{"formula": "P-4m2 phase of Si3Ge with aluminum substituted for 1.04% of its silicon atoms (3.8×10²⁰ dopants per cm³)", "case": "ordered alloy, periodic array of neutral dopants, site beside 2 Si and 2 Ge, at the undoped r2SCAN lattice, site symmetry mm2, no spin-orbit coupling", "xc": "TASK on r²SCAN geometries", "remark": "not checked against measurements; another form is close in energy, and other methods may prefer it", "cell volume times rms matrix element of the dopant potential between valence states separated by 0.49 Å⁻¹ and lying 0.25 eV from the band edge [eV Å³]": 52}
{"formula": "GaAs (F-43m) with Be on 3.12% of the Ga sites (6.9×10²⁰ cm⁻³)", "case": "periodic array of neutral dopants, at the undoped r2SCAN lattice, no spin-orbit coupling", "xc": "TASK on r²SCAN geometries", "remark": "not checked against measurements", "cell volume times rms matrix element of the dopant potential between valence states separated by 0.55 Å⁻¹ and lying 0.27 eV from the band edge [eV Å³]": 22}
{"formula": "Zn-doped InAs (F-43m, 6.25% of In sites substituted, 1.1×10²¹ cm⁻³)", "case": "periodic array of neutral dopants, at the undoped r2SCAN+rVV10 lattice, no spin-orbit coupling", "xc": "HSE06 on r²SCAN geometries", "remark": "not checked against measurements", "cell volume times rms matrix element of the dopant potential between valence states separated by 0.73 Å⁻¹ and lying 0.26 eV from the band edge [eV Å³]": 35}
{"formula": "4H-SiC:Ga (P63mc, [Ga] = 1.3×10²¹ cm⁻³, 2.78% of Si sites)", "case": "periodic array of neutral dopants, site beside 4 C (hexagonal), at the undoped r2SCAN lattice, site symmetry 3m, no spin-orbit coupling", "xc": "HSE06 on r²SCAN geometries", "remark": "not checked against measurements; another form is close in energy, and other methods may prefer it", "cell volume times rms matrix element of the dopant potential between valence states separated by 0.79 Å⁻¹ and lying 0.27 eV from the band edge [eV Å³]": 110}
{"formula": "3C-SiC (F-43m) with Ga on 3.12% of the Si sites (1.5×10²¹ cm⁻³)", "case": "periodic array of neutral dopants, at the undoped r2SCAN lattice, no spin-orbit coupling", "xc": "HSE06 on r²SCAN geometries", "remark": "not checked against measurements", "cell volume times rms matrix element of the dopant potential between valence states separated by 0.72 Å⁻¹ and lying 0.16 eV from the band edge [eV Å³]": 46}
{"formula": "Ge (Fd-3m) doped with 0.781 at.% substitutional In (3.4×10²⁰ cm⁻³)", "case": "periodic array of neutral dopants, at the undoped r2SCAN lattice, no spin-orbit coupling, conduction band edge taken at L", "xc": "LAK on r²SCAN geometries", "remark": "not checked against measurements", "cell volume times rms matrix element of the dopant potential between valence states separated by 0.48 Å⁻¹ and lying 0.28 eV from the band edge [eV Å³]": 81}
{"formula": "Ge (Fd-3m) doped with 0.781 at.% substitutional Al (3.4×10²⁰ cm⁻³)", "case": "periodic array of neutral dopants, at the undoped r2SCAN lattice, no spin-orbit coupling, conduction band edge taken at L", "xc": "LAK on r²SCAN geometries", "remark": "not checked against measurements", "cell volume times rms matrix element of the dopant potential between valence states separated by 0.48 Å⁻¹ and lying 0.28 eV from the band edge [eV Å³]": 42}
{"formula": "3C-SiC (F-43m) with B on 6.25% of the Si sites (3.0×10²¹ cm⁻³)", "case": "periodic array of neutral dopants, at the undoped r2SCAN lattice, no spin-orbit coupling", "xc": "HSE06 on r²SCAN geometries", "remark": "not checked against measurements", "cell volume times rms matrix element of the dopant potential between valence states separated by 1.02 Å⁻¹ and lying 0.17 eV from the band edge [eV Å³]": 37}
{"formula": "SiGe (F-43m) at a substitutional Al doping level of 7.3×10²⁰ cm⁻³ (Si-site dopant fraction x = 3.12%)", "case": "ordered alloy, periodic array of neutral dopants, at the undoped r2SCAN lattice, no spin-orbit coupling", "xc": "HSE06 on r²SCAN geometries", "remark": "not checked against measurements", "cell volume times rms matrix element of the dopant potential between valence states separated by 0.57 Å⁻¹ and lying 0.34 eV from the band edge [eV Å³]": 67}
{"formula": "Ga-doped SiGe (F-43m, 6.25% of Si sites substituted, 1.5×10²¹ cm⁻³)", "case": "ordered alloy, periodic array of neutral dopants, at the undoped r2SCAN lattice, no spin-orbit coupling", "xc": "r2SCAN meta-GGA", "remark": "not checked against measurements", "cell volume times rms matrix element of the dopant potential between valence states separated by 0.80 Å⁻¹ and lying 0.36 eV from the band edge [eV Å³]": 92}
{"formula": "P-4m2 phase of Si3Ge with boron substituted for 6.25% of its germanium atoms (7.5×10²⁰ dopants per cm³)", "case": "ordered alloy, periodic array of neutral dopants, at the undoped r2SCAN lattice, no spin-orbit coupling", "xc": "TASK on r²SCAN geometries", "remark": "not checked against measurements", "cell volume times rms matrix element of the dopant potential between valence states separated by 0.57 Å⁻¹ and lying 0.32 eV from the band edge [eV Å³]": 39}
{"formula": "InP (F-43m) with Be on 3.7% of the In sites (7.3×10²⁰ cm⁻³)", "case": "periodic array of neutral dopants, at the undoped r2SCAN+rVV10 lattice, no spin-orbit coupling", "xc": "LAK on r²SCAN geometries", "remark": "not checked against measurements", "cell volume times rms matrix element of the dopant potential between valence states separated by 0.62 Å⁻¹ and lying 0.28 eV from the band edge [eV Å³]": 5}
{"formula": "Ge (Fd-3m) with Al on 1.85% of the Ge sites (8.1×10²⁰ cm⁻³)", "case": "periodic array of neutral dopants, at the undoped r2SCAN lattice, no spin-orbit coupling, conduction band edge taken at L", "xc": "r2SCAN meta-GGA", "remark": "not checked against measurements", "cell volume times rms matrix element of the dopant potential between valence states separated by 0.64 Å⁻¹ and lying 0.47 eV from the band edge [eV Å³]": 20}
{"formula": "Si3Ge (P-4m2) with Al on 4.17% of the Si sites (1.5×10²¹ cm⁻³)", "case": "ordered alloy, periodic array of neutral dopants, site beside 2 Si and 2 Ge, at the undoped r2SCAN lattice, site symmetry mm2, no spin-orbit coupling", "xc": "TASK on r²SCAN geometries", "remark": "not checked against measurements; another form is close in energy, and other methods may prefer it", "cell volume times rms matrix element of the dopant potential between valence states separated by 0.81 Å⁻¹ and lying 0.34 eV from the band edge [eV Å³]": 110}
{"formula": "InAs (F-43m) at a substitutional Cd doping level of 2.8×10²⁰ cm⁻³ (In-site dopant fraction x = 1.56%)", "case": "periodic array of neutral dopants, at the undoped r2SCAN+rVV10 lattice, no spin-orbit coupling", "xc": "LAK on r²SCAN geometries", "remark": "not checked against measurements", "cell volume times rms matrix element of the dopant potential between valence states separated by 0.45 Å⁻¹ and lying 0.17 eV from the band edge [eV Å³]": 52}
{"formula": "Si (Fd-3m) doped with 1.56 at.% substitutional In (7.7×10²⁰ cm⁻³)", "case": "periodic array of neutral dopants, at the undoped r2SCAN lattice, no spin-orbit coupling", "xc": "TASK on r²SCAN geometries", "remark": "not checked against measurements", "cell volume times rms matrix element of the dopant potential between valence states separated by 0.58 Å⁻¹ and lying 0.29 eV from the band edge [eV Å³]": 130}
{"formula": "In-doped SiGe (F-43m, 6.25% of Ge sites substituted, 1.5×10²¹ cm⁻³)", "case": "ordered alloy, periodic array of neutral dopants, at the undoped r2SCAN lattice, no spin-orbit coupling", "xc": "LAK on r²SCAN geometries", "remark": "not checked against measurements", "cell volume times rms matrix element of the dopant potential between valence states separated by 0.80 Å⁻¹ and lying 0.36 eV from the band edge [eV Å³]": 140}